WC gives Na2InGaTe4 [No. 38] an electron effective mass m* of 0.13 m_0.
PBEsol+D3(BJ) gives Mg2SiO4 [No. 164] (-2.4% biaxial strain in the (0001) plane) an electron effective mass m* of 0.41 m_0.
r2SCAN+rVV10 gives CoI3 [No. 12] (+1.6% uniaxial strain along [010]) (remark: doubtful) an electron effective mass m* of 1.21 m_0.
r2SCAN predicts that Cs2PbZn2S4 [C2/m] (+1.6% biaxial strain in the (001) plane, other dimensions held) has an electron effective mass m* of 0.51 m_0.
r2SCAN gives ScBiO4 [No. 65] (at 2 GPa) an electron effective mass m* of 0.26 m_0.
GAM predicts that Cu3ScAl2Se6 [No. 5] has an electron effective mass m* of 0.86 m_0.
r2SCAN+D4 gives C6H5IN2 [No. 2] (remark: doubtful) an electron effective mass m* of 4.38 m_0.
HSE06 gives Ba4SnBr10 [No. 87] an electron effective mass m* of 1.37 m_0.
r2SCAN+SOC predicts that MgZn3Se4 [No. 215] (on the lattice of MgZn3Po4) has an electron effective mass m* of 0.09 m_0.
r2SCAN predicts that RbMgSb [No. 129] has an electron effective mass m* of 0.29 m_0.
PBEsol predicts that MgHgS2 [No. 8] has an electron effective mass m* of 0.16 m_0.
LDA predicts that InGa3P4 [No. 115] (remark: doubtful) has an electron effective mass m* of 0.09 m_0.
mBJ gives Sc2GeSe4 [No. 227] an electron effective mass m* of 0.72 m_0.
r2SCAN gives Y3ScIn4O12 [No. 6] an electron effective mass m* of 0.40 m_0.
r2SCAN predicts that CsRbLi2GeO4 [No. 2] has an electron effective mass m* of 0.43 m_0.
PBEsol gives TiAsO4F [No. 12] (remark: doubtful) an electron effective mass m* of 4.80 m_0.